Computed values

- rhombohedral TlCl3 (R-3c): r²SCAN volume per atom 26.6 Å^3/atom
- cubic Mg3Bi2 (Ia-3), spin-paired calculation: r²SCAN volume per atom 31.2 Å^3/atom